Crystal; Symmetry; Case; Functional; Remark; Result
monoclinic HfO2; P21/c; P on O's site, on the O site with 3 Hf neighbours at a mean 2.08 Å, net spin 1 μB at charge +2 and 0 μB at charge +1, in a metastable form at charge +1; r2SCAN; "it has rearranged away from the named sites; one charge is never the lowest (negative U)"; "mass-weighted atomic displacement between the relaxed +2 and +1 charge states 2.34 amu^½ Å; maximum atomic displacement between charge states +2 and +1 0.19 Å"
gallium nitride; -; Ga on the N site (Ga(N)), N↑ − N↓ equivalent to 1 μB at q = +3 and 2 μB at q = +2, higher-lying local minimum at q = +2; DD-r²SCAN; one charge is never the lowest (negative U); "mass-weighted atomic displacement between the relaxed +3 and +2 charge states 10.02 amu^½ Å; maximum atomic displacement between charge states +3 and +2 1.11 Å"